Simulation summary

YCuO3 [Pbcm]
functional: r²SCAN+U
magnetic moment: 0.00 μB per atom

RaAcFe2O5 [P4/mmm]
functional: DFT (r2SCAN)
magnetic moment: 0.00 μB per atom

PbCd7Te8 [F-43m]
functional: r²SCAN+rVV10
magnetic moment: 0.00 μB per atom

Ba3TiO5 [I4/mcm]
functional: DFT (r2SCAN)
magnetic moment: 0.00 μB per atom

HgTh6Te5 [P4/mmm]
functional: r²SCAN+rVV10
magnetic moment: 0.00 μB per atom

Ti4V5Mo3B8C4 [Amm2]
functional: DFT (r2SCAN)
magnetic moment: 0.00 μB per atom

Sc2B2O [Amm2]
functional: DFT (r2SCAN)
remark: the magnetic order is undecided
magnetic moment: 0.10 μB per atom

TeO3 [Fd-3m]
functional: r²SCAN+rVV10
magnetic moment: 0.00 μB per atom

LiFeSi2O6 [P4_3]
functional: r²SCAN+U
magnetic moment: 0.00 μB per atom

HfTi3Fe4Sb4 [P-43m]
functional: DFT (r2SCAN)
magnetic moment: 0.33 μB per atom

Ho3Pt2Al4 [P-6]
functional: DFT (r2SCAN)
remark: 4f moments left out
magnetic moment: 0.00 μB per atom

Hf5Ir2Sb [I4/mcm]
functional: DFT (r2SCAN)
magnetic moment: 0.00 μB per atom